Simulation summary

We ran PBEsol ΔSCF on r²SCAN+rVV10 geometries on a C atom (in C2H5F4W; bonded to 2 H, C and W) of the adsorbed product of the step O-WF5* + BEt3 → O-WEtF4* + BEt2F (earlier: WF6 binds at O-H and loses F as HF) on α-cristobalite SiO2 (101) with silanol number α_OH = 4.9 nm⁻² (single silanols) (θ = 0.61 nm⁻²) (remark: not checked against measurements; the product may have lower forms) and found that its core-level C 1s binding-energy shift (relative to C bonded to 3 H and C in gaseous BEt3) is -0.35 eV.